| Compound | Case | Functional | Remark | Intrinsic rate constant at 400 °C with the molecule in place at the bond (log10 of the value in s⁻¹) | Intrinsic rate constant at 900 °C with the molecule in place at the bond (log10 of the value in s⁻¹) |
|---|---|---|---|---|---|
| amorphous TiO2 | reaction Ti-O + H2S → Ti-SH + H-O of one molecule with one Ti-O bond, at one 2.08 Å bond picked for a low transition state and for a low product, with the attacked Ti bonded to 5 O, and the leaving O to 2 Ti at an angle of 143° to the bond | transition-state theory on r²SCAN+rVV10 | not checked against measurements; a learned potential made the glass; other bonds change too; the search is unsure in glasses with a metal; includes the molecule's move from another atom, where it may react more easily; the attacked bond doesn't fully break; no tunnelling or back reaction | 10.4 | 11.5 |